DFT results

Cr<sub>2</sub>NbS<sub>6</sub> in C2/m, No. 12
functional: rev-vdW-DF2
cell volume per atom: 17.7 Å3/atom

CdGa<sub>6</sub>In<sub>2</sub>Sr<sub>3</sub>Zn<sub>3</sub> in C2, No. 5
functional: PET-MAD-S 1.6 (machine-learned potential)
cell volume per atom: 22.0 Å3/atom